Computed values

- ScSrBaAsO6 (F-43m, cubic): GW (G₀W₀@r2SCAN) calculated smallest direct gap 5.667 eV
- Bi2WO6 (Aea2), at 4 GPa: HSE06 calculated smallest direct gap 2.982 eV
- MgZn7S6Se2 (P3m1), on the lattice of CdZn7S6Se2: DD-RSH-CAM calculated smallest direct gap 3.369 eV
- AgCaP (P63/mmc, hexagonal): HSE06 calculated smallest direct gap 0.844 eV